{"compound": "cubic mercuric sulfate", "space_group": "F-43m", "system": "at a pressure of 4 GPa", "method": "DFT-PBEsol", "electron effective mass [mₑ]": 0.46}